Calculated properties

bixbyite yttrium oxide, Y-site Ge adjacent to O-site N, charge +1, spin 1/2, on the Y site with 6 O at a mean 2.28 Å, about C1 symmetry, nucleus: O with 1 Ge at 1.83 Å and 3 Y at 2.38 to 2.48 Å, 2.84 Å from the atom with the most spin by PBEsol on HSE06 geometries -> a_iso(¹⁷O) -3.88 MHz, anisotropic ¹⁷O hyperfine coupling constant b (A∥ = a + 2b) -4.33 MHz, oxygen-17 quadrupole coupling constant (QCC) -4.71 MHz, atomic spin population (Voronoi partitioning) 0.025 electrons